According to DFT-PBEsol, ScNbSn [P4/nmm] (lattice parameters set to ScNbGe values) has an electronic density of states near the Fermi level (within about 0.2 eV) of 0.952 states/eV per atom, an intraband plasma frequency ωp (isotropic average) of 4.140 eV, a Drude plasma frequency for light polarized in the basal plane of 4.432 eV, a ħω_p,c of 3.484 eV, a ⟨ρλ⟩ (orientational average) of 11.02 10⁻¹⁶ Ω m² and an in-plane ρλ product of 10.34 10⁻¹⁶ Ω m².
At the DFT-r2SCAN level, AgCdSn [I4mm] shows an electronic density of states near the Fermi level (within about 0.2 eV) of 0.366 states/eV per atom, an intraband plasma frequency ωp (isotropic average) of 8.616 eV, a Drude plasma frequency for light polarized in the basal plane of 9.064 eV, a ħω_p,c of 7.641 eV, a ⟨ρλ⟩ (orientational average) of 8.853 10⁻¹⁶ Ω m² and an in-plane ρλ product of 8.057 10⁻¹⁶ Ω m².
At the DFT (LDA) level, Sr2Pd [I4/mmm] (remark: doubtful) shows an electronic density of states near the Fermi level (within about 0.2 eV) of 0.600 states/eV per atom and an average Fermi velocity of 3.676 10⁵ m/s.
According to DFT-PBEsol, Nb2MoZn [P4/mmm] has an electronic density of states near the Fermi level (within about 0.2 eV) of 0.510 states/eV per atom, an isotropic shear modulus μ (Hill approximation) of 78.82 GPa, an aggregate Young's modulus Y (VRH) of 207.7 GPa, a c11 of 307.2 GPa, a c12 of 143.4 GPa and a c13 of 142.9 GPa.
At the DFT-PBEsol level, Ti3Ru2Cu [P4/mmm] shows an electronic density of states near the Fermi level (within about 0.2 eV) of 0.716 states/eV per atom, an isotropic shear modulus μ (Hill approximation) of 83.76 GPa, an aggregate Young's modulus Y (VRH) of 220.0 GPa, a c11 of 340.3 GPa, a c12 of 136.6 GPa and a c13 of 142.8 GPa.
At the HSEsol level, Ta2AuZn [P4/mmm] shows an electronic density of states near the Fermi level (within about 0.2 eV) of 0.428 states/eV per atom, an average Fermi velocity of 7.242 10⁵ m/s, an isotropic shear modulus μ (Hill approximation) of 83.80 GPa, an aggregate Young's modulus Y (VRH) of 219.9 GPa, a c11 of 329.0 GPa and a c12 of 94.18 GPa.
According to DFT-HSE06, ZrSiNbN3 [P3m1] has an electronic density of states near the Fermi level (within about 0.2 eV) of 0.225 states/eV per atom, an isotropic shear modulus μ (Hill approximation) of 157.2 GPa, an aggregate Young's modulus Y (VRH) of 399.4 GPa, a c11 of 477.2 GPa, a c12 of 225.3 GPa and a c13 of 162.4 GPa.
At the optB88-vdW level, CuAu2AsSe4 [I-42m] shows an electronic density of states near the Fermi level (within about 0.2 eV) of 0.523 states/eV per atom.
At the r²SCAN+SOC level, TiPd7 [Fm-3m] (-1.5% biaxial strain in the (001) plane) shows an electronic density of states near the Fermi level (within about 0.2 eV) of 0.965 states/eV per atom, an E_strain of 3.447 meV/atom and an average in-plane stress (tensile positive) of -2.781 GPa.
At the WC level, Y3IrPd2Al3 [P-62m] shows an electronic density of states near the Fermi level (within about 0.2 eV) of 0.668 states/eV per atom.
At the AM05 level, W3Ge4Si2 [C222] shows an electronic density of states near the Fermi level (within about 0.2 eV) of 0.200 states/eV per atom.
According to DFT-PBEsol, V8Pt [I4/mmm] has an electronic density of states near the Fermi level (within about 0.2 eV) of 0.996 states/eV per atom, an isotropic shear modulus μ (Hill approximation) of 70.66 GPa, an aggregate Young's modulus Y (VRH) of 191.1 GPa, a c11 of 342.7 GPa, a c12 of 152.1 GPa and a c13 of 164.0 GPa.
At the DFT-HSE06 level, NbPt [P4/mmm] shows an electronic density of states near the Fermi level (within about 0.2 eV) of 0.427 states/eV per atom, an average Fermi velocity of 7.562 10⁵ m/s, an isotropic shear modulus μ (Hill approximation) of 135.3 GPa, an aggregate Young's modulus Y (VRH) of 345.1 GPa, a c11 of 504.3 GPa and a c12 of 83.14 GPa.
According to r²SCAN+rVV10, LaAgMgAl4 [P4/mmm] (lattice parameters set to LaAgMgIn4 values) has an electronic density of states near the Fermi level (within about 0.2 eV) of 0.459 states/eV per atom.
At the rVV10 level, SnCd4Se4Te [R3m] (lattice parameters set to SnGe4Se4Te values) shows an electronic density of states near the Fermi level (within about 0.2 eV) of 0.176 states/eV per atom.
According to DFT (LDA), Mo3CuAl2 [Pm] (on the lattice of Ti3CuAl2) has an electronic density of states near the Fermi level (within about 0.2 eV) of 0.745 states/eV per atom.
According to vdW-DF-C09, Nb2CrMn [Fm-3m] (lattice parameters set to Nb2CrRu values) has an electronic density of states near the Fermi level (within about 0.2 eV) of 0.822 states/eV per atom and a maximum site-projected spin moment of 0.000 Bohr magnetons.
At the DFT (LDA) level, Ti6Sc2O [P-3m1] shows an electronic density of states near the Fermi level (within about 0.2 eV) of 1.038 states/eV per atom.
According to r²SCAN+D3(BJ), Pd4AuGaP [P4/mmm] (remark: doubtful) has an electronic density of states near the Fermi level (within about 0.2 eV) of 0.360 states/eV per atom.
According to DFT-PBEsol, Hf3ZrN3 [R3m] has an electronic density of states near the Fermi level (within about 0.2 eV) of 0.623 states/eV per atom.
According to DFT-r2SCAN, CaCoMnGe2 [I-4m2] (ε_biax = +1.5% in the (001) plane, all other strains zero) has an electronic density of states near the Fermi level (within about 0.2 eV) of 0.704 states/eV per atom, a degree of spin polarisation around EF of -29.48 %, a maximum site-projected spin moment of 3.609 Bohr magnetons, an E_strain of 9.019 meV/atom and an average in-plane stress (tensile positive) of 2.608 GPa.
At the WC level, D022 VAl3 (ε_biax = +1% in the (110) plane, all other strains zero) shows an electronic density of states near the Fermi level (within about 0.2 eV) of 0.255 states/eV per atom and an average Fermi velocity of 1.987 10⁵ m/s.
At the DFT-r2SCAN level, CGeSi4 [Imm2] shows an electronic density of states near the Fermi level (within about 0.2 eV) of 0.037 states/eV per atom, an isotropic shear modulus μ (Hill approximation) of 80.22 GPa, an aggregate Young's modulus Y (VRH) of 194.5 GPa, a VRH Poisson's ratio of 0.212, a Vickers hardness HV from an empirical formula of 12.11 GPa and a polycrystalline P-wave velocity of 8.217 km s⁻¹.
According to DFT-r2SCAN, SrNi2As2 [I4/mmm] (+3% biaxial strain in the (100) plane, other dimensions held) has an electronic density of states near the Fermi level (within about 0.2 eV) of 0.628 states/eV per atom, an E_strain of 15.51 meV/atom and an average in-plane stress (tensile positive) of 4.330 GPa.